First-principles data

| Formula | Space group | System | Functional | Remark | ħω_p of the lowest plasmon (most conductive polarisation or polarisation average) [eV] |
|---|---|---|---|---|---|
| Ta3W2 | I4/mmm | - | r2SCAN+rVV10, for the best-conducting or the mean polarisation | above a zero of ε1 at 1.68 eV that is too damped to count | 23.79 |
| MnZn8 | I4/mmm | - | r2SCAN, for the best-conducting or the mean polarisation | - | 12.79 |
| H-phase Ti2CS | - | - | r2SCAN, for the best-conducting or the mean polarisation | above a zero of ε1 at 2.41 eV that is too damped to count | 9.47 |
| Sc5Pt4Ge6 | Immm | - | r2SCAN, for the best-conducting or the mean polarisation | above a zero of ε1 at 0.78 eV that is too damped to count | 17.17 |
| Rh5Cu | P-3m1 | - | r2SCAN, for the best-conducting or the mean polarisation | - | 9.44 |
| KBa4O5 | Immm | wavelength: 633, thickness: 10 | PBEsol, for the best-conducting or the mean polarisation | - | 1.39 |
| Ti5Mo3 | C2/m | wavelength: 555, thickness: 200 | r2SCAN, for the best-conducting or the mean polarisation | above a zero of ε1 at 1.57 eV that is too damped to count | 10.71 |
| NbSe5 | Cmcm | - | r2SCAN, for the best-conducting or the mean polarisation | above a zero of ε1 at 2.06 eV that is too damped to count | 7.59 |
| Ho2MnOs3 | R-3m | - | r2SCAN, for the best-conducting or the mean polarisation | above a zero of ε1 at 0.72 eV that is too damped to count | 16.00 |
| Ti4O5 | I4/m | wavelength: 633, thickness: 10 | r2SCAN, for the best-conducting or the mean polarisation | - | 3.60 |
| CaYZn4 | Imm2 | wavelength: 633, thickness: 10 | r2SCAN, for the best-conducting or the mean polarisation | above a zero of ε1 at 3.09 eV that is too damped to count | 12.56 |
| IrCu2Al7 | P4/mnc | - | r2SCAN, for the best-conducting or the mean polarisation | above a zero of ε1 at 0.99 eV that is too damped to count | 17.51 |